First-principles data

Al2CuPd (Fm-3m), Au replacing Pd, 1 in 8; DFT (PBEsol); energy of substitution 1.3 eV
Br2Zn (P4_2/nmc), Bi replacing Zn, 1 in 8; rVV10; total spin moment per cell 1 μB; largest atomic spin magnetic moment 0.404 μB
Bi2HgSn2 (P-1), (001)-oriented surface, 17.2 Å film; DFT-LDA; work function 4.3 eV
Cu11Sb3 (Pm), neutral Cu antisite on the Sb site (site 1 of 3), 28-atom cell, Cu-rich; r²SCAN+SOC (remark: doubtful: it includes the strain energy of another functional's geometry); formation energy E_f 0.4 eV
As4Ca3EuGe2 (Cm); DFT (PBEsol); DOS within ~0.4 eV of EF 0.719 states/eV per atom; spin polarization near EF 86.67 %; largest atomic spin magnetic moment 6.555 μB; mixing enthalpy with respect to Cmc21 Ca2GeAs2 and Cmc21 Eu2GeAs2 4.516 meV atom⁻¹
GdGeSc (I4/mmm), (100)-oriented surface, 6.3 Å film; HSE06 hybrid DFT; total magnetic moment per atom 2.8 μ_B/atom
Ag5CuSn6 (R-3); HSEsol; calculated E_gap 0.0 eV
Al3In2RhY3 (P-62m), (10-10)-oriented surface, 12.3 Å film; HSE06 hybrid DFT; DOS within ~0.2 eV of EF 0.599 states/eV per atom
θ-NTa, Lu replacing Ta, 1 in 18; GAM; DOS within ~0.4 eV of EF 0.262 states/eV per atom
GaPd2SnSr (P4/nmm), (100)-oriented surface, 4.6 Å film; PET-MAD-S 1.6 (machine-learned potential); surface energy per unit area 0.8 J/m^2
S5SeTa2W (Cm), P replacing S (site 3 of 3), 1 in 20; rVV10; energy of substitution 2.0 eV
KLiCu2Br4 (I222), (001) surface, 4.2 Å film; PBEsol+D3(BJ); ionisation energy 5.5 eV
MoNb2S8Sn (P3m1), neutral S vacancy (site 1 of 8), 36-atom cell; r²SCAN+rVV10; average outward displacement of the defect's nearest neighbors 0.224 Å; largest displacement of a host atom 0.591 Å
CrF5 (Pbcm), O substituting for F (site 3 of 4), 1 in 20; r2SCAN meta-GGA; total spin moment per cell 3 μB; largest atomic spin magnetic moment 0.881 μB
Bi2Se2ClI (P3m1), Te substituting for I, 1 in 4; DD-r²SCANH; calculated largest eigenvalue gap in the neighborhood of the Fermi level 0.857 eV; calculated energy of the lowest unoccupied state relative to the highest occupied state 0.000 eV; total spin moment per cell 1 μB; largest atomic spin magnetic moment 0.380 μB
As2P3SbSc6 (P-1), Mg replacing Sc (next to 2 As, 3 P and 1 Sb), 1 in 18; DFT (PBEsol); energy of substitution 2.4 eV